Computed values

Formula & Symmetry & System & Functional & Voronoi spin population of the atom [electrons] \\
\hline
diamond cubic Si & Fd-3m & N on Si's site next to Sn on Si's site, charge 0, spin 1/2, about C3v symmetry, nucleus: Si with 3 Si at 2.33 to 2.34 Å and 1 Sn at 2.54 Å, 2.54 Å from the atom with the most spin, mean of 3 alike & r2SCAN on HSE06 geometries & 0.039 \\